* Pb2(CN2)Cl2 (C2/m): r²SCAN shifted to the HSE06 gap refractive index at 19° from [001] at a wavelength of 589 nm 2.12, refractive index n along [010] at λ = 589 nm 2.17, principal refractive index at 589 nm (11° from a) 2.59
* BaTi6O13 (barium hexatitanate) (P-1, no. 2): r²SCAN ⟨q_Bader⟩(Ba) 1.68 e, ⟨q_Bader⟩(Ti) 2.34 e, ⟨q_Bader⟩(O) -1.21 e